DFT results

CaRu$_{2}$BSi$_{2}$ (P4/mmm, No. 123) by DFT-LDA (remark: doubtful: it includes the strain energy of another functional's geometry) → E$_{form}$ -0.6 eV atom⁻¹
nickel vanadium sulfide (NiV$_{2}$S$_{6}$) (C2/m, No. 12) by vdW-DF2 → density of states within about 0.2 eV of the Fermi energy 0.616 states/eV per atom
Sn$_{3}$ZrSSe$_{7}$ (Cm, No. 8) by r²SCAN+rVV10 (remark: doubtful: the gap is so narrow that the bands may be inverted) → m$_{e}$* 0.64 m_e
β-KrF2 (P42/mnm), at 2 GPa by MGGAC → direction-averaged hole mass m$_{h}$ (harmonic mean) 2.018 m_e